First-principles data

Task: estimate the r2SCAN meta-GGA result for substitutional V solute on the Ru site at a coherent (111) twin boundary in Ru (Fm-3m) (remark: this method missed its lab check; the reference site may not be converged).
Answer: change in fault energy per 1% of sites, estimated for a dilute random solid solution -8.8 mJ/m²